Calculated properties

the monoclinic β polymorph of Ga2O3 (C2/m) with Ga-site Re doping (site fraction 4.17%, dopant density 1.6×10²¹/cm³) (neutral dopant in a periodic supercell, site coordinated by 6 O, undoped r2SCAN lattice parameters, C_s site symmetry, without SOC) was studied in TASK on r2SCAN geometries (remark: not checked against measurements; dopant states pin the Fermi level, so the carrier count is an estimate), where its Re-projected weight of the conduction-band edge equals 22 % and its CBM exchange splitting ΔE_ex (minority − majority) equals -0.053 eV.